Calculated properties

Q: What does HSE06 give for monoclinic CeNa3I6 in C2?
A: The computed band-gap energy is 4.30 eV.

Q: What does r²SCAN give for Ag$_{2}$MgAsS$_{4}$ in I$\bar{4}$?
A: The elastic tensor component C$_{11}$ is 69.1 GPa, the elastic tensor component C$_{12}$ is 53.3 GPa, the elastic tensor component C$_{13}$ is 51.2 GPa, the elastic tensor component C$_{33}$ is 58.7 GPa, the elastic tensor component C$_{44}$ is 7.1 GPa and the elastic tensor component C$_{66}$ is 6.1 GPa.